K2NiP2 (Cmcm)
functional: r2SCAN
enthalpy of formation: -0.58 eV per atom

orthorhombic CsCo3S4 (cesium cobalt sulfide) (Ima2, #46)
functional: r2SCAN
enthalpy of formation: -0.66 eV per atom

hexagonal K2Sr(O2)2 (P-6m2, #187)
functional: r2SCAN
enthalpy of formation: -1.29 eV per atom

trigonal RbCu3O2 (rubidium copper oxide) (P-3m1, #164)
functional: r2SCANh
enthalpy of formation: -0.81 eV per atom

hexagonal ZrO2 (zirconium oxide) (P63/mmc, #194)
functional: PBE
enthalpy of formation: -3.26 eV per atom
experiment: ZrO2 (monoclinic, P21/c): formation enthalpy -263.1 kcal/mol (298 K)

TlB3O6 (C2)
functional: r2SCAN+rVV10
enthalpy of formation: -2.12 eV per atom

YGeTe (P4/nmm)
functional: r2SCAN
enthalpy of formation: -1.02 eV per atom

Gd2NCl3 (C2/c)
functional: PBE
enthalpy of formation: -2.15 eV per atom

SrPtGe3 (I4mm)
functional: r2SCAN
enthalpy of formation: -0.66 eV per atom

monoclinic CoICl (Cc, #9)
functional: r2SCAN+rVV10
enthalpy of formation: -0.62 eV per atom

tetragonal TiWCo2Si2 (titanium tungsten cobalt silicide) (I-42d, #122), non-spin-polarized
functional: r2SCAN
enthalpy of formation: -0.53 eV per atom

rhombohedral PbGeTe3 (R-3, #148)
functional: r2SCAN+rVV10
enthalpy of formation: -0.17 eV per atom

gamma-MgH2
functional: r2SCAN
enthalpy of formation: -0.26 eV per atom
experiment: MgH2 (phase not stated): formation enthalpy -76.1 kJ/mol (mean of calorimetric and van't Hoff values, calorimetry and van't Hoff)

tetragonal Ta3W4Mo2As (tantalum tungsten molybdenum arsenide) (P4/nmm, #129)
functional: r2SCAN
enthalpy of formation: -0.17 eV per atom

orthorhombic Li4Mn2P3 (lithium manganese phosphide) (Imm2, #44)
functional: r2SCAN
enthalpy of formation: -0.70 eV per atom

Cs2CrTiCl6 (C2/m)
functional: r2SCAN+rVV10
enthalpy of formation: -2.02 eV per atom

orthorhombic Cs3LiPt2Se4 (cesium lithium platinum selenide) (Immm, #71)
functional: vdW-DF-cx
enthalpy of formation: -0.94 eV per atom

orthorhombic LaSbTe (Pnma, #62)
functional: PBE
enthalpy of formation: -1.28 eV per atom

Cs3VCl6 (P21/c)
functional: PBE
enthalpy of formation: -1.76 eV per atom

cubic SrCaFeNbO6 (F-43m, #216)
functional: r2SCAN+U
enthalpy of formation: -2.89 eV per atom

monoclinic Sc2V3F15 (scandium vanadium fluoride) (P2/m, #10)
functional: r2SCAN+U
enthalpy of formation: -3.61 eV per atom

orthorhombic ZrGe2 (zirconium germanide) (Cmcm, #63)
functional: PBE
enthalpy of formation: -0.61 eV per atom

AgSn (P63/mmc)
functional: r2SCAN
enthalpy of formation: 0.10 eV per atom

tetragonal YCuAs2 (yttrium copper arsenide) (P4/nmm, #129)
functional: PBE
enthalpy of formation: -0.83 eV per atom